| compound | symmetry | system | theory | remark | result |
|---|---|---|---|---|---|
| amorphous Al2O3 between TaN(001) electrodes | - | Ta atom (bonded to 5 N at 2.18 to 2.72 Å and 1 Ta at 2.98 Å; 2.4 Å into the electrode from the electrode's outer plane) in a stack | r2SCAN meta-GGA | one small model of the interface; the stack has a lower, rebuilt form | Bader charge of Ta (ground state) 1.12 e |
| MoC | P-6m2 | Na migration by the vacancy mechanism, on Mo's site, paired with a vacancy of Mo, rich limits set by the pure elements or spontaneous vacancies, ignoring other compounds | RPBE on r2SCAN geometries | the same calculation in r2SCAN missed its lab check; diffusion in real samples may be far faster | activation energy of diffusion with equilibrium vacancies (Mo-rich) 7.90 eV; activation energy of diffusion with equilibrium vacancies (C-rich) 7.53 eV |
| a-InGaZnO (In:Ga:Zn = 1:3:2) | - | Ga atom (with a share of the trapped electrons; neighbours O at 1.86, 1.87 and 1.92 Å; nearest metal Zn at 2.62 Å; 1.54 Å from the defect) at an O vacancy (charge 0; the missing O was bonded to 2 Ga and 1 Zn; nearest metals Ga at 1.5 Å, Ga at 1.5 Å, Zn at 2.0 Å, Ga at 2.9 Å and Zn at 3.5 Å) | LAK on r2SCAN geometries | such values missed their lab check; a learned potential made the glass; the sign means little, as η is near 1 | quadrupole coupling C_Q of ⁷¹Ga 12.8 MHz; field-gradient asymmetry η 0.95 |
| a-GaZnO (Ga:Zn = 5:1) | - | Ga atom (bonded to 4 O and 1 H; to 4 O without the defect; 1.75 Å from the defect) at interstitial H (charge -1; as H on metal; nearest metals Zn at 1.6 Å, Ga at 1.7 Å, Ga at 3.0 Å, Ga at 3.1 Å and Ga at 3.6 Å) | HSE06 on r2SCAN geometries | such values missed their lab check; a learned potential made the glass; usually not the lowest form at this charge | quadrupole coupling C_Q of ⁷¹Ga -24.0 MHz |
| H at an interstitial site in amorphous Ga-Sn oxide (Ga:Sn = 1:1 at. ratio) | - | n = 12 electron-trap sites, E_F = E_CBM | HISS | a learned potential made the glass; not checked against measurements | share of sites whose stable charge is +1 83 %; share of sites whose stable charge is -1 17 % |
| Re-doped 2H-WSe2 (P63/mmc, 12.5% of W sites substituted, 2.0×10²¹ cm⁻³) | - | bulk vdW solid, neutral dopant array, undoped-host lattice parameters from r2SCAN+rVV10, site point group mm2, SOC off | HSE06 on r2SCAN+rVV10 geometries | not checked against measurements | calculated band gap of the undoped host 1.496 eV |
| monoclinic ZrO2 | P2_1/c, no. 14 | oxygen vacancies, threefold-coordinated O site, neutral charge state, defect concentration 1×10²⁰ cm⁻³, directionally averaged | r2SCAN + T-matrix and Boltzmann transport | this method missed its lab check; the change in the bonds probably reaches beyond the atoms calculated; the host's anharmonic force constants fit less well than usual; a lower structure may have been missed; this charge state may not be the stable one | lattice thermal conductivity at 200 K 14.5 W/(m K); lattice thermal conductivity at 400 K 7.37 W/(m K); lattice thermal conductivity at 600 K 5.19 W/(m K) |
| baddeleyite-type HfO2 | - | complex of a vacancy on the oxygen sublattice and hafnium-site niobium, charge -3, spin 1, on the O site with 3 Hf at a mean 2.08 Å, about C1 symmetry, nucleus: Nb with 4 O at 2.10 to 2.24 Å and 1 Hf at 2.78 Å, part of the defect and with the most spin | DD-PBE0 on HSE06 geometries | transition-metal guests' couplings missed their lab check; the ground state is unsure; much of the isotropic part may be the PAW potential's error; the PAW potential put a test molecule's isotropic part far off; the orbital term is left out, and may be large | isotropic ⁹³Nb hyperfine coupling a -42.7 MHz |
| rutile SnO2 | - | complex of tin-site antimony and tin-site aluminum, charge +1, spin 1/2, about C1 symmetry, nucleus: Sn with 6 O at 2.03 to 2.22 Å, 2.22 Å from the atom with the most spin, the lower in isotropic coupling's size of 2 such | DD-PBE0 on HSE06 geometries | the isotropic part lacks core polarization | isotropic ¹¹⁹Sn hyperfine coupling a 108 MHz; axial ¹¹⁹Sn hyperfine coupling b (A∥ = a + 2b) 6.21 MHz |
| antipolar orthorhombic (Pbca) ZrO2 with Al on 6.25% of the cation sites and Ta on 6.25% of the cation sites | - | clamped to the polar phase's (001) plane at +2% biaxial strain, in its own lowest orientation, one quasi-random Zr28Al2Ta2O64 cell | r2SCAN+rVV10 | not checked against measurements | energy relative to the monoclinic film 77.3 meV per formula unit |
| aqueous-phase scission of the silicon–oxygen bond in Si(OH)F2-OSiH3 (a molecular model for SiO2) by HF | - | 2 extra explicit H2O, [etchant] = 1 M, associative pathway | ωB97M-V/SMD//B3LYP-D4 | this method missed its lab check; in ωB97M-V/SMD it lies below a neighboring minimum, so is no barrier from that side | Gibbs energy of the second transition state relative to the separated reactants (H transfer, 25 °C) 24.9 kJ/mol |
| gas-phase formation of VCl3I and HCl from VCl4 and HI by protonolysis | - | - | r2SCAN-D4//ωB97X-D3(BJ) | the same calculation in ωB97M-V missed its lab check on transition metals' reaction enthalpies | reaction enthalpy at 298 K 1.8 kJ/mol |
| 4H-SiC (space group P6₃mc) with 1.56% of the C atoms replaced by Cd (7.6×10²⁰ cm⁻³) | - | dopants: neutral and periodic, site: hexagonal, neighbors: 4 Si, lattice: undoped r2SCAN, site symmetry: 3m, SOC: off | LAK on r2SCAN geometries | not checked against measurements | magnetic moment per dopant 2 μB; magnetic moment on Cd 0.42 μB; magnetic moment on Cd's neighbors 0.45 μB |
| free-standing fluorite-type CeO2 (Fm-3m) nanosheet with (100) faces and 6 cation layers | - | each face with 1 extra O in peroxide form per 29 Å² surface cell | one-shot HSE06 on r2SCAN+rVV10 orbitals and geometries | not checked against measurements; one-shot gaps come out too wide in this compound; the k-mesh can miss a band edge | electron affinity (mean of both faces) 3.93 eV; calculated band gap (counting any surface states) 3.61 eV |
| HfB2 | P6/mmm | H migration by the interstitial mechanism, at the highest saddle for diffusion within the (001) plane, H next to 2 B | r2SCAN meta-GGA | - | shortest H-B distance 1.33 Å; distance of H from the nearest ideal B site 1.22 Å; length of H's hop 1.01 Å |
| amorphous InGaZnO4 (cooled at 3 K/ps) | - | metal atom (of those within 4 Å) whose 1s level changes most at an O vacancy (charge +2) | LAK ΔSCF on r2SCAN geometries | not checked against measurements; a learned potential made the glass; some sites include a lasting rearrangement of the glass | scatter (1σ) of the core-level In 3d binding-energy shift (over 15 sites where that is In) 0.26 eV; scatter (1σ) of the core-level Zn 2p binding-energy shift (over 12 sites where that is Zn) 0.31 eV |
| α-cristobalite SiO2(101) with 4.9 single silanols per nm² | - | O atom (in GeH3O3; bonded to H and O; accepting an H bond from O, donating an H bond to O) of the adsorbed product of the step O-GeH3* + O3 → O-GeH2(OOOH)* (earlier: Ge2H6 binds at O-H and loses GeH3 as GeH4; GeH3 = germyl), coverage 0.61 per nm² | r2SCAN on r2SCAN+rVV10 geometries | the product may have lower forms | Bader charge of O (ground state) -0.61 e; Bader charge of O (with the core hole, counting its charge) -0.43 e; adsorbate's gain of Bader electrons with the core hole (which overstates the charge transfer) 0.12 |
| H elimination from AlH3(N(CH3)3)* on Ru(0001) precovered by 11.8 F/nm², yielding AlH2(N(CH3)3)* + H* | - | 1.02 nm² of surface per periodic cell | harmonic transition-state theory on optB88-vdW//rev-vdW-DF2 | the same calculation in rev-vdW-DF2 missed its lab check on clean surfaces' barriers; an adsorbed state may be short-lived; it may split as it lands; the saddle has no imaginary mode on a rigid slab; the saddle is mainly another motion than the bond's breaking; may be too fast, as any rise to the separated fragments isn't counted | log10 of the forward rate constant in s⁻¹ (200 °C) 12.2; log10 of the forward rate constant in s⁻¹ (300 °C) 12.2; log10 of the forward rate constant in s⁻¹ (400 °C) 12.2 |
| clean gold (111) surface | - | ordered monolayer of the sulfonic acid C6H6O3S (R-SO3H → RSO3* + ½ H2, R = phenyl) | r2SCAN+rVV10 on rev-vdW-DF2 geometries | not checked against measurements; without the herringbone reconstruction; a small difference, which magnifies errors | reaction energy per added molecule (on going from 3.43 to 3.92 per nm², negative if favourable) -1.1 eV; reaction energy per added molecule (on going from 3.92 to 4.58 per nm², negative if favourable) -1.5 eV |
| missing oxygen atom with 2 added hydrogen atoms near the In0.5Ga0.5As(110)/Al2O3 interface | - | interface 1: top In0.5Ga0.5As(110) face/a-Al2O3, site 0.3 Å into the Al2O3 | HSE06 hybrid DFT | one site in one model; includes a wider rearrangement of the stack; not checked against measurements | binding energy (positive if bound) relative to 2 free H atoms (charge 0 before and after) 2.95 eV; binding energy (positive if bound) relative to 2 free H atoms (Fermi level at the VBM of In0.5Ga0.5As) 4.95 eV; binding energy (positive if bound) relative to 2 free H atoms (Fermi level at mid-gap of In0.5Ga0.5As) 4.43 eV; binding energy (positive if bound) relative to 2 free H atoms (Fermi level at the CBM of In0.5Ga0.5As) 3.91 eV |
| Ni2Al3 | P-3m1, no. 164 | iodine in an interstitial position, I on the Al site with the host atom pushed off it, p(HI) = p(H2) = 1 bar, assuming no compound formation | PBEsol on rescaled r2SCAN geometries | not checked against measurements; the lowest interstitial has a host atom off its site, which may take a high barrier to reach; in the undisturbed crystal it would dissolve less, bind to vacancies much more strongly and perhaps move faster | log10 of the solubility in I atoms per host atom (100 °C) -57.1; log10 of the solubility in I atoms per host atom (400 °C) -33.8; log10 of the solubility in I atoms per host atom (800 °C) -22.8 |
| ZnSnO3 with an amorphous structure | - | reaction Sn-O + H2O → Sn-OH + H-O of one molecule with one Sn-O bond, at one 2.15 Å bond picked for a low transition state, with the attacked Sn bonded to 6 O, and the leaving O to 2 Sn and 1 Zn at angles of 102° and 103° to the bond, at the transition state | r2SCAN+rVV10 | a learned potential made the glass; other bonds change too; the attacked bond doesn't fully break | imaginary wavenumber with the rest of the glass held still 796 cm-1; distance from the attacked Sn to the leaving O 2.35 Å; distance from the attacked Sn to the molecule's O 2.02 Å; distance from the molecule's O to the transferred H 1.25 Å; distance from the leaving O to the transferred H 1.19 Å |
| one Br atom on free-standing monolayer h-BN with an O-substituted single B vacancy (its 3 rim atoms replaced by O) | - | - | RPBE-D3(0) on r2SCAN+rVV10 geometries | r2SCAN+rVV10 missed the one such barrier measured; bonds of the sheet break open; partly strain, at r2SCAN+rVV10's lattice constant | energy relative to the free atom (at the transition state for passing through) 4.22 eV; energy relative to ½ Br2 (at the transition state for passing through) 5.34 eV; energy relative to an adatom on the pristine sheet (at the transition state for passing through) 4.70 eV |
| CuAl2 | I4/mcm | Mn-N pair (Mn on Cu's site and interstitial N), θ phase structure, 96-site supercell, 2.98 Å apart, sharing 2 host neighbours, N beside 4 Al | r2SCAN meta-GGA | not checked against measurements; the functionals find different magnetic states; may not be converged with the k-mesh | binding energy (positive if they attract) -0.045 eV |
| hydroxylated hexagonal La2O3(0001), with 10.0 OH per nm² | - | surface O atom (bonded to 3 La, and to Zr of the adsorbate; 0.1 Å below the adsorbate-free surface's top heavy atom) beside the adsorbed product of the step O-H* + O-Zr(C5H5)(NMe2)2* → (O)2Zr(C5H5)(NMe2)* + HNMe2 (earlier: ZrCp(NMe2)3 binds at O-H and loses NMe2 as HNMe2), coverage 0.83 per nm² | r2SCAN+rVV10 | one of several forms of this termination; the surface is metastable, as it has a lower form; the product may have lower forms | shortest bond length O-La 2.55 Å; longest bond length O-La 3.12 Å; bond length O-Zr (to the adsorbate) 1.94 Å |
| otherwise hydrogen-terminated Si(110) surface | - | band of the bend of SiH bonded to three Si (4 modes per cell) beside the reacting site before the step Si2H6(g) → SiH3* + SiH3* (at two bonded surface atoms (bare Ge and bare Ge)), cell covering 1.3 square nanometres | rev-vdW-DF2 | not checked against measurements | infrared intensity (per cell, field normal to the surface) 2.3 km/mol |
| Si dangling bond back-bonded to two N and one O near the Si4O5N2/Si(001) interface | - | 1.9 Å into the amorphous Si4O5N2 from interface 1, total charge 0, reaction: Si-H + H2S → Si-SH + H2 | r2SCAN+rVV10 | one path at one site in one model; an end point may not be fully relaxed; not checked against measurements | forward barrier 2.19 eV |
| inward S diffusion step at the Ti5Si3(0001) surface terminated by Si and Ti | - | S at 2.1 at./nm², from its strongest binding site on the surface to its strongest within 2.15 Å below it | RPBE on rescaled rev-vdW-DF2 geometries | not checked against measurements | overall barrier (without zero-point energy) 2.99 eV |
| polar orthorhombic (Pca21) ZrO2 with Lu on 6.25% of the cation sites and compensating vacancies on 1.56% of the O sites | - | (111) film at -2% biaxial strain, one quasi-random Zr30Lu2O63 cell, lowest unconstrained path found for polarization reversal in 32 formula units | HSE06 on r2SCAN+rVV10 geometries | - | calculated band gap (at the transition state) 5.26 eV |
| [Sc(C6H5O7)(H2O)4](aq) | - | distorted pentagonal bipyramidal, singlet, ligand bound by 1 alcohol O and 2 carboxyl O, protonated at carboxyl O; ligand, in any protonation state: citrate | B3LYP-D4/C-PCM with no outer waters | - | O-H bond length of the most positive H 0.971 Å; zero-point energy 565.9 kJ/mol; coordination number of Sc 7 |
| WC | P-6m2, no. 187 | helium diffusing interstitially | RPBE on rescaled r2SCAN geometries | not checked against measurements | migration barrier for diffusion in three dimensions (without zero-point energy) 1.75 eV; migration barrier for diffusion in three dimensions (with zero-point energy from r2SCAN) 1.74 eV |
| AlN(10-10) with 1 ML OH atop surface Al and 1 ML H atop surface N (one per site) | - | band of the bend of OH bonded to Al and Hf (the lower in wavenumber of 2 such; one mode per cell) at the reacting site after the step O-H* + HfCl4 → O-HfCl3* + HCl, cell covering 0.9 square nanometres | r2SCAN+rVV10 | the product may have lower forms; less sure, as it couples to atoms that were held | share of the named motion in the band 70 % |